When a missing Si atom next to P replacing Si in 4H-carborundum (at the h site of Si and the k site of Si, spin moment 2 μB in charge state -1 and 1 μB in charge state -2) is calculated with DD-r2SCAN (remark: such values missed their lab check), the vertical PL energy, conduction band electron captured by the defect at q = -1 is 0.66 eV, the vertical photoionization energy for electron emission from charge state -2 is 1.37 eV, the vertical luminescence energy for valence-band hole capture, initial defect charge -2 is 2.13 eV and the vertical absorption energy for exciting a valence band electron to the defect at charge -1 is 2.85 eV.
We ran HISS on Sc on Hf's site in HfO2 (space group Pca21) (net spin 1 μB at charge 0 and 0 μB at charge -1) (remark: the same atoms are lower as another defect; such values missed their lab check) and found that its vertical PL energy, conduction band electron captured by the defect at q = 0 is 4.26 eV and its vertical absorption energy for exciting a valence band electron to the defect at charge 0 is 2.71 eV.
We ran HISS on a missing O atom next to Ga replacing Al in alpha-aluminum(III) oxide (spin state with total moment 0 μB for defect charge +2 and 1 μB for defect charge +1, metastable form of the defect at charge +2) (remark: one charge is never the lowest (negative U); such values missed their lab check) and found that its vertical PL energy, conduction band electron captured by the defect at q = +2 is 3.87 eV, its vertical photoionization energy for electron emission from charge state +1 is 7.26 eV, its vertical luminescence energy for valence-band hole capture, initial defect charge +1 is 2.19 eV and its vertical absorption energy for exciting a valence band electron to the defect at charge +2 is 5.57 eV.